First-principles data

an isolated slab with 6 metal-atom layers built from bulk ferroelectric Pca21 ZrO2 in the (001) orientation (polar axis c, with 1 NH3 taken up on each face per 27 Å² cell, faces named by its polarization as cut) was studied in PBEsol on r2SCAN+rVV10 geometries (remark: not checked against measurements), where its bulk energy difference ΔE, parent phase minus monoclinic (P21/c) phase equals 52.3 meV per cation.